DFT results

tetragonal HfZrNi2Ge4 (space group #99) by r2SCAN => density of states within about 0.4 eV of the Fermi energy 0.601 states/eV per atom